{"compound": "orthorhombic ScTaO4", "space_group": "No. 65", "system": "[010] axis strained uniaxially by +2%", "method": "rSCAN", "strain-induced change in total energy [meV atom⁻¹]": 3.767, "uniaxial stress σ (positive in tension) [GPa]": 5.409}
{"compound": "nickeline (NiAs)", "space_group": "P63/mmc", "system": "+0.75% biaxial strain in the (0001) plane", "method": "LDA", "frequency of the lowest Γ-point optical mode (negative values denote imaginary frequencies) [cm-1]": 108.7}
{"compound": "L10 PdFe", "space_group": "P4/mmm", "method": "LDA+SOC", "remark": "not the ground state", "magnetic moment per atom [μB/atom]": 0.00, "measured": "PdFe (disordered fcc, Fm-3m): saturation moment per atom = 1.5 μB (298 K, atomically disordered)"}
{"compound": "MnCd2", "space_group": "P4/mmm", "method": "GGA-PBEsol", "remark": "not the ground state", "formation enthalpy [eV/atom]": 0.34}
{"compound": "tetragonal Ir3Ag2Cu2", "space_group": "No. 107", "method": "GGA-PBEsol", "formation enthalpy [eV/atom]": 0.20}
{"compound": "tetragonal CaPdPtGe2", "space_group": "No. 119", "method": "HSE", "frequency of the lowest Γ-point optical mode (negative values denote imaginary frequencies) [cm-1]": 53.32}
{"compound": "trigonal Co3Pt4Cu5", "space_group": "No. 156", "method": "GGA-PBEsol", "lattice parameter along the a axis [angstrom]": 2.636, "c-axis length [angstrom]": 25.29, "calculated density [g/cc]": 13.91, "mean NN distance [angstrom]": 2.520, "min. Co–1NN distance [angstrom]": 2.382, "distance from Co to its farthest first-shell neighbor [angstrom]": 2.636}
{"compound": "Sr6Ga2O", "space_group": "Fm-3m", "method": "r2SCAN+rVV10", "V/N [A^3/atom]": 31.6}
{"compound": "orthorhombic ScGe2", "space_group": "No. 63", "system": "shear strain of +3.38% between the [100] and [001] directions", "method": "PET-MAD-S 1.6 (machine-learned potential)", "strain-induced change in total energy [meV atom⁻¹]": 4.840, "stress in shear [GPa]": 2.500}
{"compound": "perovskite YScO3", "system": "[100] axis strained uniaxially by +1.5%", "method": "SevenNet-0+D3(BJ) (machine-learned potential)", "strain-induced change in total energy [meV atom⁻¹]": 1.963, "uniaxial stress σ (positive in tension) [GPa]": 3.432}
{"compound": "hexagonal Ru2BC", "space_group": "No. 187", "method": "r²SCAN", "remark": "doubtful: the average over energy may be far from the value at the Fermi level itself, and can even change the other way", "N(E) within ~0.4 eV of E_F [states/eV per atom]": 0.362}
{"compound": "triclinic C20H16Br4FeS8Se8", "space_group": "No. 2", "system": "(010) in-plane biaxial strain of -1.6%", "method": "r2SCAN+D3(BJ)", "V/N [A^3/atom]": 15.5}
{"compound": "orthorhombic Cs2Te3", "space_group": "No. 36", "system": "+2% strain along [100], no Poisson relaxation", "method": "SCAN", "electron effective mass [m_e]": 0.42}
{"compound": "cubic Pb2SnTiO6", "space_group": "No. 225", "method": "r²SCAN", "lattice parameter along the a axis [angstrom]": 8.021, "calculated density [g/cc]": 8.713, "mean NN distance [angstrom]": 2.145, "minimum nearest-neighbour distance for Pb [angstrom]": 2.836}
{"compound": "monoclinic Sn6Te5Se", "space_group": "No. 12", "method": "SevenNet-0 (machine-learned potential)", "frequency of the lowest Γ-point optical mode (negative values denote imaginary frequencies) [cm-1]": -30.26}
{"compound": "Pb2MgZnTe4", "space_group": "Pmmm", "method": "GGA-PBEsol", "formation enthalpy [eV/atom]": -0.33}